First-principles data

crystal & case & functional & remark & transition level above valence band (+1/-1) [eV] & transition level below conduction band (+1/-1) [eV] \\
\hline
polar orthorhombic ZrO$_2$ & Y-on-Zr substitution ($\mathrm{Y_{Zr}}$) & DD-RSH-CAM & this method missed its lab check & 1.53 & 4.93 \\